DFT results

| compound | symmetry | case | theory | computed band gap [eV] |
|---|---|---|---|---|
| copper bismuth oxide Cu3BiO4 | I-42m | - | OFR2 | 0.00 |
| Rb2SCl4Br2 | I4/mmm | - | HSE06 hybrid DFT | 2.57 |
| Mg3PN3 | P63/mmc | at 6 GPa | HSE06 hybrid DFT | 0.00 |
| ZnCd3TeSe3 | R3m | - | r2SCAN meta-GGA | 1.04 |
| MnRhAsO | Pmmn | spins up-up-down-down | r2SCAN meta-GGA | 0.00 |
| HgCoC4N4Se4 | I-4 | biaxial ε∥ = -0.8%, (001) plane | PBEsol+DMFT | 2.83 |
| silver manganese vanadium sulfide Ag3Mn3VS8 | R-3m | - | HSE06 hybrid DFT | 0.00 |
| In6GaSb7 | R3 | - | HSE06 hybrid DFT | 0.31 |